With LDA, we obtain for t-zirconium dioxide an energy difference ΔE with respect to the fluorite structure of -13.89 meV per atom. Calculations on anatase hafnia (I4₁/amd) with PBE yield an energy difference ΔE with respect to the fluorite structure of -64.27 meV per atom.